Computed values

L10 IrMn (P4/mmm), +2.25% uniaxial strain along [001] by SCAN => theoretical Eg 0.00 eV
BSe (R3m), on the lattice of BS by DD-r²SCANH => theoretical Eg 2.36 eV